We ran TPSS on CsKPbF6 in P3m1 (remark: doubtful: it includes the strain energy of another functional's geometry) and found that its energy of mixing ΔE_mix (reference states: Cs2PbF6 and K2PbF6, both in space group P-3m1) is 9.376 meV per atom.